First-principles data

compound	symmetry	case	functional	result
SnTiO$_{3}$	P2$_{1}$/m, monoclinic	-	DFT (r2SCAN)	average of the 5 shortest interatomic distances from the Sn site 2.453 Å
YRuIr	Imma, orthorhombic	biaxial ε$_{∥}$ = +1.5%, (001) plane	DFT (r2SCAN)	volume per atom 17.9 Å3/atom